DFT results

[r2SCAN+SOC] ScPtAl intermetallic [Pnma], (0 0 1) slab, 15.0 Å slab: work function Φ = 3.6 eV
[HSE06] GdCu intermetallic, film with its surfaces parallel to the (110) planes, thickness of about 12 Å, with substitution of the outermost Cu by Mg: work function Φ = 3.9 eV